Computed values

Au(111) (clean surface), ordered monolayer of the alkyne C14H26 (R-C≡CH → RCC* + ½ H2, R = dodecyl), areal density 4.58 nm⁻², 1-molecule supercell
functional: r2SCAN+rVV10 on rev-vdW-DF2 geometries
remark: not checked against measurements; without the herringbone reconstruction
SAM formation energy per molecule vs the unfunctionalized surface and gas-phase precursor (negative if exothermic): -0.83 eV
work function of the bare surface: 5.25 eV

clean RuO2(110), ordered monolayer of the sulfonic acid C6H6O3S (R-SO3H → RSO3* + H*, R = phenyl, H* on a surface anion), areal density 3.4 nm⁻², 2-molecule supercell
functional: rev-vdW-DF2
remark: not checked against measurements; r2SCAN+rVV10's magnetism here may be an artefact; without spin, though the layer may be magnetic
SAM formation energy per molecule vs the unfunctionalized surface and gas-phase precursor (negative if exothermic): -2.83 eV
area-normalised energy of reaction between the uncoated substrate and the vapour (negative when exothermic): -9.6 eV/nm²